Calculated properties

Mg-Sc-Sn compound Mg2ScSn in P4/mmm, +2.4% (001) biaxial strain, out-of-plane dimension fixed; r2SCAN; mean distance to the nearest neighbour 3.154 Å; shortest distance from Sc to its first shell of neighbours 3.154 Å; longest distance from Sc to its first shell of neighbours 3.192 Å